{"formula": "Si2N2O", "sg": "Cmc21", "case": "vacancy of O, charge -1, spin 1/2, about C1 symmetry, nucleus: N with 3 Si at 1.71 to 1.83 Å, 3.52 Å from the atom with the most spin", "xc": "HSE", "net p spin on the atom (in its PAW sphere) [electrons]": 0.017}
{"formula": "gaseous InH2Ph⁺", "case": "doublet, cation of: dihydrido(phenyl)indium", "xc": "ωB97X-D3(BJ)", "Hirshfeld charge on the In atom [e]": 0.70, "Hirshfeld charge on each lone H on the central In [e]": -0.07, "Hirshfeld charge on the phenyl ligand [e]": 0.44, "Hirshfeld spin population on the In atom": 0.10, "Hirshfeld spin population on each lone H on the central In": 0.01, "Hirshfeld spin population on the phenyl ligand": 0.87}
{"formula": "4H-SiC", "sg": "P6_3mc, No. 186", "case": "N_i defect", "xc": "HSE", "distance from the N atom to its nearest neighbour, C (charge +2) [Å]": 1.26, "distance from the N atom to its nearest neighbour, C (charge +1) [Å]": 1.32, "distance from the N atom to its nearest neighbour, C (charge 0) [Å]": 1.38, "distance from the N atom to its nearest neighbour, C (charge -1) [Å]": 1.43}
{"formula": "PtAl", "sg": "P2_13, No. 198", "case": "anti-site disordering, long-range order parameter 0.75, where 1 is ordered and 0 random", "xc": "GGA-PBEsol", "root-mean-square displacement of the atoms from their lattice sites [Å]": 0.26, "largest principal strain against the perfect crystal at equal volume (in any cell, uncertain by up to 2 points) [%]": 1.3}